Simulation summary

(110) ordered Si0.5Sn0.25Ge0.25 surface (space group P4/mmm, No. 123), t_film = 13.6 Å | r2SCAN meta-GGA (remark: doubtful) | N(E) within ~0.2 eV of EF: 0.517 states/eV per atom
(100) WGeSi surface (space group I4mm, No. 107), t_film = 8.1 Å | DFT (PBEsol) | N(E) within ~0.2 eV of EF: 0.552 states/eV per atom
IrPtGeSi (space group P21/m, No. 11) | revPBE | N(E) within ~0.2 eV of EF: 0.151 states/eV per atom
CoPI (space group Pca21), sheet, 2 layers | rev-vdW-DF2 | N(E) within ~0.2 eV of EF: 0.612 states/eV per atom